Calculated properties

| compound | symmetry | system | method | ⟨d(P–P)⟩ over 3 P neighbors of the defect P (64-site cell, single k-point) [Å] |
|---|---|---|---|---|
| zinc-blende InP | No. 216 | defect pair of Sn substituting for In and a P-on-In antisite defect, charge state +1, Cs symmetry | RPBE at r2SCAN's lattice | 2.262 |